Task: estimate the DD-RSH-CAM result for Si substituting for O in LiNbO3-type ZnSnO3 in R3c (1 in 24).
Answer: calculated largest energy gap near the Fermi level 2.024 eV and calculated electronic gap between occupied and empty levels 1.866 eV
Experimentally, undoped ZnSnO3 (R3c) has a band gap of 3.4 eV.

Q: What does HISS give for the (001) facet of K2NiF4-type dicalcium silicate (film 5.8 angstroms in thickness)?
A: The E_vac − E_VBM is 5.41 eV.

Task: estimate the optB88-vdW result for Ge-site As in ordered Ge₀.₂Si₀.₈ in I4₁/a (1 in every 8 substituted) (remark: doubtful: it includes the strain energy of another functional's geometry).
Answer: substitutional energy 0.63 eV

Task: estimate the DFT-HSE06 result for CoAgAl2 in I-4m2.
Answer: calculated bandgap energy 0.00 eV